Simulation summary

the reaction CH2CH(CH2)O* → CH2CH(CH)O* + H* on Mo(111) by harmonic transition-state theory on RPBE//rev-vdW-DF2 => base-10 logarithm of the forward reaction rate constant in s⁻¹ at 200 °C 3.5, base-10 logarithm of the forward reaction rate constant in s⁻¹ at 300 °C 5.1, base-10 logarithm of the forward reaction rate constant in s⁻¹ at 400 °C 6.2, log10 of the reverse rate constant in s⁻¹ at 300 °C, per site at unit coverages 4.4
the reaction cyclo[CH2CH2CH2CH2CH2]* → cyclo[CH2CH2CH2CH2CH]* + H* on N/Ti-terminated TiN(100) by harmonic transition-state theory on RPBE//rev-vdW-DF2 (remark: the reactant is unbound in this method, so this means little) => base-10 logarithm of the forward reaction rate constant in s⁻¹ at 200 °C -5.4, base-10 logarithm of the forward reaction rate constant in s⁻¹ at 300 °C -2.5, base-10 logarithm of the forward reaction rate constant in s⁻¹ at 400 °C -0.4
RuSb (Pnma) by DFT (PBEsol) (remark: not checked against measurements) => a-axis Drude plasma energy squared 8.24 eV², b-axis Drude plasma energy squared 20.9 eV², squared Drude plasma frequency (ħω_p)² along c 11.4 eV²
Si-terminated TiSi(210) (lattice constants b < c < a) with adsorbed SiH2Cl by optB88-vdW//rev-vdW-DF2 (remark: the same calculation in rev-vdW-DF2 missed its lab check) => formation energy (gas-phase references: SiH4, HCl, H2) -1.92 eV
CO2 adsorbed on α-cristobalite SiO2(101) with 2.4 OSiMe3 and 2.4 OH per nm², coverage 0.61 per nm², intact by ωB97M-V//r²SCAN+rVV10 (remark: not checked against measurements; one of several forms of this termination; at best metastable, as a reacted form is lower in r2SCAN+rVV10) => Ead (negative values indicate attraction to the surface) -0.40 eV
amorphous TiO2 surface with an OH density of 4.1 nm⁻², reaction O-[C4H12NSi]* + Ti(NMe2)4 → O-Ti(NMe2)3* + [C4H12NSi]NMe2* (Ti(NMe2)4 = tetrakis(dimethylamido)titanium) at a full inhibitor layer of bis(dimethylamino)dimethylsilane (bound by SiMe2(NMe2)2 + H* → SiC4H12N* + C2H7N; 2.0 per nm²), 1.46 nm² cell, gas at 10 Pa by transition-state theory on r²SCAN+rVV10 (remark: not checked against measurements; from a constrained structure, not a true saddle; one patch of a glass that a learned potential made; the true top may be higher; with estimated vibrations) => log10 of the prefactor of the reaction from the adsorbed state in s⁻¹ at 250 °C 8.9, lg(k/s⁻¹) for the reaction starting from the adsorbed state, 250 °C -3.7
aqueous cleavage of the B-O bond of [B(OH)3-OSiH3]⁻ (a cluster model of borosilicate glass) by F⁻, 3 further explicit waters, etchant at 1 mol/L, dissociative path by ωB97M-V/SMD//B3LYP-D4 (remark: this method missed its lab check; continuum solvation is poor at so high a charge) => ΔG‡ at 25 °C (maximum rise in G from the reactants or any prior minimum) 60.9 kJ mol⁻¹, per-bond log10 TST rate (rate in s⁻¹) for 1 M etchant at T = 25 °C 2.1, per-bond log_10(k_TST/L mol⁻¹ s⁻¹) at 25 °C in the dilute limit 2.1
oxygen vacancy near the a-SiO2/a-InGaZnO4 interface (model 2), 3.4 Å into the amorphous InGaZnO4 from interface 2, at a site bonded to 1 Ga + 1 In + 1 Zn by HSE06 hybrid DFT (remark: one site in one model) => net spin moment of the cell at charge +2 0.00 Bohr magnetons, smallest Ga-Zn spacing across the vacancy for defect charge +2 3.63 angstrom
amorphous In-Ga-Zn-O (In:Ga:Zn = 1:3:6), O atom (bonded to 1 Ga and 2 Zn at 1.81 to 1.89 Å), defect-free, quenched sample 4 by r²SCAN with semicore states (remark: such values missed their lab check; a learned potential made the glass) => ¹⁷O QCC (C_Q) 4.99 MHz
gas-phase ion-pair formation e⁻ + RhMe(CO)2 → Rh(CO)2⁺ + CH3⁻ + e⁻ by ωB97M-V//ωB97X-D3(BJ) (remark: not checked against measurements; a ground state's spin is unsure) => thermochemical onset at 0 K 9.88 eV
wurtzite Al0.75Sc0.25N with Lu on 8.33% of the cation sites, stress-free, one quasi-random Al32Sc12Lu4N48 cell, single domain by DFT (PBEsol) (remark: not checked against measurements) => piezoelectric stress constant e33 2.55 C/m2, piezoelectric stress constant e31 -0.76 C/m2, piezoelectric stress constant e15 -0.27 C/m2, piezoelectric modulus e31,f of a laterally clamped film -2.42 C/m2
*Al(C2H5)3Cl → *Al(C2H5)3 + *Cl on theta-CuAl2(001) (Al-terminated) by optB88-vdW//rev-vdW-DF2 (remark: this method puts whole depositions too far uphill) => reaction energy for separately adsorbed reactants and products -0.03 eV